First-principles data

Crystal; Space group; Case; Functional; Remark; Result
ordered Cd0.25Zn0.75O; #25; nickel incorporated on the zinc sublattice (Ni_Zn) (site 2 of 2), site fraction 1/12; HLE17; -; "net spin moment of the cell 1.998 μB; largest spin moment on one atom 1.554 μB"
indium sulphide; #167; ruthenium incorporated on the indium sublattice (Ru_In), site fraction 1/12; MGGAC; -; "net spin moment of the cell 1 μB; largest spin moment on one atom 0.795 μB"
Ca6PtO8; #225; neutral interstitial lithium atom (Li_i), supercell size: 30 atoms; WC; -; "net spin moment of the cell 1 μB; largest spin moment on one atom 0.365 μB"
bismuth orthotantalate; #2; iron incorporated on the tantalum sublattice (Fe_Ta) (site 1 of 2), site fraction 1/4; DFT (r2SCAN); -; "net spin moment of the cell 3 μB; largest spin moment on one atom 2.252 μB"
hexagonal lithium potassium sulphate; -; chlorine incorporated on the oxygen sublattice (Cl_O) (2-fold site), site fraction 1/24; vdW-DF-cx; -; "net spin moment of the cell 1 μB; largest spin moment on one atom 0.363 μB"
MnCuGa; #194; -; DFT (r2SCAN); -; "net spin moment of the cell 44.43 μB; largest spin moment on one atom 3.860 μB"
Nb4NiInC2; P-6m2; Fe substituting for Ni, 1 in 4; DFT (r2SCAN); doubtful; net spin moment of the cell 1.736 μB
CsCrP2S7; #5; antimony incorporated on the sulfur sublattice (Sb_S) (site 4 of 4), site fraction 1/28; TASK; -; "net spin moment of the cell 13.01 μB; largest spin moment on one atom 3.370 μB"
ordered Ge0.75Si0.25C; #187; neutral germanium self-interstitial (Ge_i), supercell size: 32 atoms; DFT (LDA); -; "net spin moment of the cell 0.001 μB; largest spin moment on one atom 0.000 μB"
nickel aluminum oxide; #141; tin incorporated on the nickel sublattice (Sn_Ni), site fraction 1/4; HSE03; -; "net spin moment of the cell 4.094 μB; largest spin moment on one atom 1.685 μB"
MnHgC4N4S4; #1; neutral antisite carbon on the nitrogen sublattice (C_N), supercell size: 28 atoms; DFT-PBEsol; doubtful: it relaxed to a cell whose proportions differ from the given one's by over 8%; "net spin moment of the cell 9 μB; largest spin moment on one atom 3.860 μB"
Al7P5Sb2; #8; lead incorporated on the aluminum sublattice (Pb_Al) (site 1 of 7), site fraction 1/21; DFT (r2SCAN); doubtful; "net spin moment of the cell 0.334 μB; largest spin moment on one atom 0.042 μB"